Calculated properties

[DFT-r2SCAN] Co5Ni3Pt7 (Cmmm): density ρ = 15.52 g/cc, energy above the lowest-energy combination of other phases = 22 meV per atom, cohesive energy = 5.27 eV atom⁻¹, density of states at the Fermi level = 0.87 per eV per atom